Computed values

According to PET-OMat-S (machine-learned potential), Sn2AsS in R-3m (-3.6% uniaxial strain along [11-20]) has a volume per atom of 24.1 Å^3/atom.
According to OFR2, LuBr2I in Cmcm has a volume per atom of 30.2 Å^3/atom.
At the MACE-MPA-0 (machine-learned potential) level, ordered Hg0.2Cd0.8S0.2Te0.8 in R3m (biaxially strained by -0.8% in the (0001) plane) shows a volume per atom of 34.3 Å^3/atom.
According to DFT (PBEsol), AgMnInSe3 in P1 has a volume per atom of 25.9 Å^3/atom.